Simulation summary

MACE-MPA-0 (machine-learned potential) gives Sn3ZrTe8 (No. 10) (remark: doubtful: it includes the strain energy of another functional's geometry) a formation enthalpy of -0.31 eV per atom.

DFT (PBEsol) predicts that Zn3Mg2SSe4 (No. 160) has a formation enthalpy of -0.89 eV per atom.

vdW-DF3-opt2 gives VNbC (No. 62) (remark: doubtful: it includes the strain energy of another functional's geometry) a formation enthalpy of -0.49 eV per atom.

mBEEF predicts that Al2NiTi (No. 63) (remark: doubtful: it includes the strain energy of another functional's geometry) has a formation enthalpy of -0.58 eV per atom.

rVV10 gives a sheet of Ni5SiSe2 (No. 139) (layer number N = 1) a formation enthalpy of -0.29 eV per atom.

hybrid DFT (HSE06) gives TiCu2Li2S4 (No. 121) a formation enthalpy of -1.16 eV per atom.

DFT (PBEsol) predicts that Al5IrFe4 (No. 123) has a formation enthalpy of -0.47 eV per atom.

DFT (r2SCAN) gives Ag7Al3 (P-1) (remark: doubtful: it includes the strain energy of another functional's geometry) a formation enthalpy of -0.03 eV per atom.

DFT (r2SCAN) predicts that Cu4Si2Te3Se3 (No. 1) has a formation enthalpy of -0.22 eV per atom.

DFT (r2SCAN) predicts that PtPd3Nb6Ta6 (No. 146) has a formation enthalpy of -0.24 eV per atom.

DFT (r2SCAN) predicts that MnYLaKO5 (No. 44) has a formation enthalpy of -2.94 eV per atom.

DFT (r2SCAN) predicts that CsKSr2STe2 (Cm) has a formation enthalpy of -1.64 eV per atom.